Computed values

Crystal & Space group & Case & Theory & Remark & Result \\
\hline
bare Mo(110) & - & reaction MoOF4 → MoOF3* + F* at a full inhibitor layer of butanethiol (bound by BuSH → C4H9S* + ½ H2; 5.9 per nm²), less one molecule per cell,, 1.54 nm² cell, gas at 10 Pa & transition-state theory on optB88-vdW//r2SCAN+rVV10 & not checked against measurements; from a constrained structure, not a true saddle; the adsorbed precursor is ionized, so this holds only at about one per cell; the inhibitors move aside, over an unknown barrier; the top may be a constrained point on the way into the layer; with estimated vibrations & log10 of the first-order rate constant for reaction of the adsorbed species, in s⁻¹, at 400 °C 8.5 \\
the aqueous cleavage of the In-O bond of [In(OH)3-OSi(OH)3]⁻ (a cluster model of a silicate of In) by H3PO4 & - & 3 further explicit waters, etchant at 1 mol/L, a path on which the metal first binds the new group & LC-ωPBE-D3(BJ)/SMD//B3LYP-D4 & this method missed its lab check; includes the metal's uptake of water; the metal may hold too few waters; forms with a further bridge, which can be much lower, were left out & G(reactant complex) − G(separated reactants) at 25 °C -53.2 kJ mol⁻¹; free energy of intermediate 1 (bond not yet cleaved, new ligand other than water bound to the metal) at 25 °C with respect to the separated reactants -65.1 kJ mol⁻¹; G(TS2) − G(separated reactants) for H transfer at 25 °C -51.5 kJ mol⁻¹; Gibbs free energy of the second intermediate (bond intact, new non-water ligand on the metal) relative to the separated reactants at 25 °C -54.0 kJ mol⁻¹; Gibbs free energy of TS3 (In-O bond cleavage) relative to the separated reactants at 25 °C -31.3 kJ mol⁻¹; ΔG of the product complex vs. separated reactants (25 °C) -42.4 kJ mol⁻¹ \\
wurtzite GaN with Zn on 16.7% of the cation sites and Zr on 16.7% of the cation sites & - & (0001) film at -2% biaxial strain, one quasi-random Ga32Zn8Zr8N48 cell & r2SCAN+rVV10 & - & crystal density 6.112 g/cc; effective polar phonon frequency perpendicular to c 533 cm^-1; effective polar phonon frequency parallel to c 467 cm^-1 \\
I-loss channel forming SiF2⁻ in DEA to gaseous SiF2I & - & - & B2GP-PLYP-D3(BJ)//ωB97X-D3(BJ) & not checked against measurements & thermodynamic energy threshold E_thr at 0 K 0.93 eV \\
Hf-substituted rutile TiO2 (1 Hf_Ti per 8-f.u. cell) & - & epitaxial (001) film, -2% misfit strain, C2/m phase, ideal rutile frame with a ≤ b & PBEsol on r2SCAN+rVV10 geometries & not checked against measurements & average oxygen Born charge along a -3.13 e; average O Born charge Z* parallel to b -3.13 e; average Born effective charge of O along the c axis -3.66 e \\
amorphous SiO2 with 4.1 OH groups per square nanometer & - & reaction O-H* + O-WCl4* → (O)2WCl3* + HCl (later ligand exchange; following O-H* + WCl5 → O-WCl4* + HCl; the grafted W is bonded to one O and one OH of the surface), 1.45 nm² supercell & HSE06-D3(BJ)//r2SCAN+rVV10 with a ωB97M-V cluster correction & not checked against measurements; one patch of a glass that a learned potential made & reaction energy to the separated products 0.97 eV; reaction energy, final state = products on the surface before desorption 0.63 eV; energy needed to release the adsorbed product into the gas phase 0.34 eV \\
bixbyite In2O3 & Ia-3 & sodium-on-indium substitution (Na_In), global-minimum configuration found for each charge state & HSE06 hybrid DFT & its two charges lie on unlike sites or axes; not checked against measurements & (0/-2) charge transition level above the VBM at -1.5% hydrostatic volume change 1.553 eV; (0/-2) charge transition level above the VBM at +1.5% hydrostatic volume change 1.500 eV; (0/-2) transition level above the valence band maximum under -2% biaxial (001) in-plane strain, for the lowest-energy orientation 1.649 eV; (0/-2) transition level above the valence band maximum under +2% biaxial (001) in-plane strain, for the lowest-energy orientation 1.528 eV; ε(0/-2) − E_VBM for the lowest-energy orientation under [110] uniaxial stress at -1% strain 1.567 eV; ε(0/-2) − E_VBM for the lowest-energy orientation under [110] uniaxial stress at +1% strain 1.526 eV \\
interstitial molecular O2 in amorphous InGaZnO4 quenched at 270 K/ps & - & site next to a void, relaxing at q = 0 to triplet O2 with no O–metal bonds, Fermi level at the CBM, referenced to gas-phase O2 & HSE06 hybrid DFT & a learned potential made the glass; not checked against measurements, and a related check on crystals missed; without dispersion; one site in one model & formation energy in charge state 0 0.87 eV \\
reaction 20 Mo(s) + Mo((CH3)3CN)2Cl2(g) → MoCl2(s) + 8 Mo2C(s) + 2 Mo2N(s) + 9 H2(g) & - & - & r2SCAN+rVV10//rev-vdW-DF2 & this method missed its lab check, putting depositions too far uphill & ΔEel for the reaction -2.40 eV; thermodynamic driving force as ΔG of reaction at 200 °C, each gas at 1 bar -8.78 eV; thermodynamic driving force as ΔG of reaction at 300 °C, each gas at 1 bar -9.65 eV; thermodynamic driving force as ΔG of reaction at 400 °C, each gas at 1 bar -10.56 eV \\
isolated neutral Mg–Ir diatomic system & - & spin treatment: unrestricted, state: lowest found & scalar-relativistic r2SCAN & - & ⟨S²⟩ at 1.2 Å 0.75; ⟨S²⟩ at 1.3 Å 0.76; ⟨S²⟩ at 1.4 Å 0.76; ⟨S²⟩ at 1.5 Å 0.75; ⟨S²⟩ at 1.6 Å 0.88; ⟨S²⟩ at 1.8 Å 0.82 \\
monolayer MoSe2 on a polar monolayer of CuBiP2Se6 & - & 2×2 on 1×1 cells, the polar layer strained to fit, the polar layer's dipole towards MoSe2, which lies on its side with the Cu & r2SCAN+rVV10 & not checked against measurements & interlayer binding energy 17.22 meV Å⁻²; interlayer distance between facing atomic planes 3.380 Å; V(top vacuum) − V(bottom vacuum) 0.265 V; electron transfer to MoSe2 from the polar layer 0.69 ×10¹² cm⁻² \\
hydroxylated α-Al2O3(0001) (15.3 bridging OH/nm²) & - & band of the O-H stretch of OH bonded to two Al (the higher in wavenumber of 2 such; 2 modes per cell) at the reacting site before the step O-H* + O-HfCl3* → (O)2HfCl2* + HCl (earlier: HfCl4 binds at O-H and loses Cl as HCl), 1.4 nm² surface cell & DFT (PBEsol) & not checked against measurements; rough, from few k-points & in-plane IR intensity per cell (x + y) 8.2 km/mol \\
β-Ga2O3 film (C2/m phase, (100) orientation, free-standing, 6 cation layers) & - & orientation referred to a 12.2 Å × 3.0 Å × 5.8 Å cell, 2×1 periodic cell, after adsorption of 2 H2O per 35 Å² on each face & r2SCAN+rVV10 & not checked against measurements; sensitive to the arrangement of H; the k-mesh can miss a band edge & ionization energy of the surface with the higher vacuum level 6.43 eV; ionization energy of the surface with the lower vacuum level 6.03 eV; EEA on the high-vacuum-level side of the film 3.35 eV; lower-vacuum-level-side electron affinity 2.95 eV; calculated band gap (counting any surface states) 3.08 eV \\
diamond cubic Si & - & pair made of an aluminum substitutional and an iron interstitial (Al_Si–Fe_i), global-minimum configuration found for each charge state & DD-r2SCAN & - & charge-state transition level (+/0) referenced to the VBM 0.13 eV; dε(+1/0)/dP, referenced to the VBM -11 meV/GPa; pressure dependence of the (+1/0) level depth below EC, d(EC − ET)/dP -6 meV/GPa \\
an extra Ru atom in amorphous SiO2 with one OH group to six Si & - & charge -1, Fermi level at mid-gap, mean over cells' lowest sites & r2SCAN+rVV10 on r2SCAN geometries & not checked against measurements; the glass is a bond-switching model & formation energy in the Ru-rich limit (bulk Ru reference) 5.65 eV; solution energy relative to a free Ru atom -1.02 eV \\
OH adsorbate on a tetragonal MoSi2(112) slab with Si termination and a pre-existing O adlayer of 7.3 atoms nm⁻² & - & supercell area of 1.24 nm² & rev-vdW-DF2 & the surface itself rearranges; the layer rearranges into a lower form than its reference; the layer has a lower arrangement that the search missed; may include a further rebuilding of the surface & net Bader charge of the adsorbate -0.85 e; change in work function due to adsorption -0.40 eV; highest-frequency harmonic mode of the adsorbate 3584 cm^-1 \\
amorphous In-Ga-Zn-O (In:Ga:Zn = 5:1:3) & - & O atom (of those within 4 Å) whose 1s level changes most at an O vacancy holding one H (charge +1) & LAK ΔSCF on r2SCAN geometries & not checked against measurements; a learned potential made the glass; some sites aren't minima in HSE06; some sites include a lasting rearrangement of the glass & site-to-site variation (1σ) in the O 1s core-level shift across 12 sites 0.38 eV \\
a-In-Ga-O (In:Ga = 3:1) containing an H_i defect & - & Fermi energy at EC, chemical potential set by ½H2 & HISS & a learned potential made the glass; not checked against measurements & inter-sample standard deviation of the defect formation energy at its most stable site, charge +1 0.17 eV; s.d. across samples of the lowest-energy-site defect formation energy (charge state -1, hydride-only data for charge state -1) 0.22 eV \\
gaseous BF2(NHMe2) & - & name: (dimethylamine)difluoroboron & ωB97M-V//ωB97X-D3(BJ) & not checked against measurements & AEA to a weakly bound anionic complex of fragments 0.59 eV \\
gaseous GeI4 & - & name: germanium tetraiodide & ωB97M-V//ωB97X-D3(BJ) & - & vertical ionization potential 9.56 eV \\
Al(Me-amd)(C2H5)2 adsorbed on Al-terminated RuAl(100) & - & Me-amd: N,N'-dimethylacetamidinate & RPBE//rev-vdW-DF2 & the same calculation in rev-vdW-DF2 missed its lab check & surface binding energy of the adsorbate, Eb (negative if bound) 0.06 eV; formation energy (reference phases: Al(s), CH4(g), NH3(g), H2(g)) 7.62 eV \\
clean C54-TiSi2(001) & - & reaction MoCl5 → MoCl4* + Cl* at a full inhibitor layer of aniline (bound by aniline → C6H6N* + H*; 4.5 per nm²), surface cell area 1.57 nm² & r2SCAN+rVV10 & not checked against measurements; other bonds change too; the inhibitors move aside, over an unknown barrier; the slab has a lower form & E(adsorbed products) − E(separated reactants) -0.26 eV \\
wurtzite InN & P63mc & magnesium-on-indium substitution (Mg_In), -1 charge state, 1 × 10²⁰ defects per cm³, excluding scattering by free carriers, isotropic average & r2SCAN + T-matrix and Boltzmann transport & this method missed its lab check on dopants that give free carriers; the defect's scattering is probably a little low & κL reduction at 300 K 43 %; increase in inverse thermal conductivity at 300 K 6.4 m K/kW \\
monolayer Ga2Se3 in the α-In2Se3 structure & - & +1% in-plane biaxial strain, coherent polarization reversal, lattice parameters held fixed & r2SCAN meta-GGA & not checked against measurements; rough & barrier out of a deeper well on the path 26 meV per 5-atom cell \\